Computed values

* hexagonal MoSSe [P-6m2, #187], -2% (0001) biaxial strain: DFT (LDA) volume 17.5 Å³ per atom